Crystal & Space group & Theory & Remark & Result \\
\hline
C14H24CuN2O10S4 & P-1 & r2SCAN+rVV10 & - & electric field gradient Vzz at N -5.75 ×10²¹ V/m²; asymmetry parameter of the electric field gradient at N 0.16; magnitude of the N quadrupole coupling constant 2.84 MHz; highest nuclear quadrupole resonance frequency of nitrogen 2.25 MHz; electric field gradient Vzz at Cu -11.8 ×10²¹ V/m²; asymmetry parameter of the electric field gradient at Cu 0.15 \\
Au-In compound Au5In2 & C2/m & r²SCAN & - & reflectance at 450 nm 74 %; reflectance at 550 nm 78 %; reflectance at 633 nm 78 %; reflectance at 650 nm 79 % \\
La-Ni-Au compound La2NiAu & P21/m & r²SCAN & - & worst-axis ρ0λ 16.9 ×10⁻¹⁶ Ω m² \\
Mn-Pt compound MnPt3 & Cmmm & r²SCAN & - & Mn 3d PDOS at EF (states/eV/Mn atom) 0.19; Pt 5d PDOS at EF (states/eV/Pt atom) 0.87 \\
magnesium titanium vanadium oxide (Mg14TiVO16) & P4/mmm & r2SCAN+U & - & electron mass m* in the basal (ab) plane 0.37 mₑ; me*[001] 0.38 mₑ \\
Ba-Mg-In compound Ba2Mg3In5 & P-4m2 & r²SCAN & metallic, and in good metals electrons carry most of the heat & Pugh's ratio B/G 1.47; vl 3.75 km/s; transverse elastic wave velocity vt 2.24 km/s; average sound velocity 2.48 km/s; ΘD 238 K; minimum lattice thermal conductivity κ_min 0.48 W m⁻¹ K⁻¹ \\
sodium lithium silver chloride (Na2LiAgCl4) & Imma & r²SCAN & - & average net Bader charge per Na atom 0.88 e; average net Bader charge per Li atom 0.93 e; average net Bader charge per Ag atom 0.61 e; average net Bader charge per Cl atom -0.82 e \\
Ba2SrAg3Bi4 & P-4m2 & r2SCAN+rVV10 & - & ε1 at 633 nm 7.3; ε2 at 633 nm 14 \\
calcium cadmium phosphide (CaCd2P2) & P-3m1 & r²SCAN & - & nearest-neighbour Cd–P distance 2.62 Å; nearest-neighbour Ca–P distance 3.00 Å \\
Mg-Rh-Cu compound MgRhCu & Imma & r²SCAN & - & NN Cu–Cu separation 2.41 Å; nearest-neighbour Rh–Cu distance 2.50 Å; nearest-neighbour Mg–Rh distance 2.89 Å \\
Mg-Ga-Al compound Mg3Ga4Al & Pmma & r²SCAN & - & σ_abs/V for a small spherical nanoparticle in water at λ = 400–700 nm 5.6 μm²/μm³; σ_abs/V for a small spherical nanoparticle in water at λ = 700–1350 nm 1.1 μm²/μm³ \\
LiInGa2F8 & P-3 & r2SCAN shifted to the HSE06 gap & - & photon energy hν at the 1 per micron onset of direct absorption 5.33 eV; calculated energy difference ΔE (absorption onset minus band gap) 0.56 eV; photon energy hν at the 10 per micron onset of direct absorption 5.36 eV; direct optical absorption coefficient α at λ = 589 nm 0.00 per μm; η_max of an ideal 0.5 μm thick solar cell (direct transitions only) 0.0 % \\